Compound & Space group & System & Functional & a [angstrom] & Length of lattice vector b [angstrom] & Lattice constant c [angstrom] & Density ρ [g cm⁻³] & Average nearest-neighbor distance ⟨dNN⟩ [angstrom] & Shortest bond length from Co to its first coordination sphere [angstrom] \\
\hline
Fe2Co2Cu5Au3 intermetallic & #8 & -1% isotropic strain within the (001) plane & PBEsol & 6.979 & 7.681 & 5.940 & 12.41 & 2.474 & 2.337 \\